Calculations on a Ga atom (bonded to 4 O; 3.96 Å from the defect) at an O vacancy (charge +2; the missing O was bonded to 2 In and 1 Ga; nearest metals In at 1.9 Å, In at 2.5 Å, Ga at 2.7 Å, Ga at 3.4 Å and In at 3.8 Å) in InGaZnO4 (amorphous, low density, 4.75 g/cm³) with r2SCAN (remark: not checked against measurements; a learned potential made the glass; without the cell's charged background, about 0.2 eV higher per unit of positive charge; with the core hole its sign may differ) yield an initial-state Ga 1s binding-energy shift (relative to its element's mean in the defect-free film) of 0.53 eV and an initial-state Ga 1s binding-energy shift (relative to the same atom without the defect) of 0.33 eV.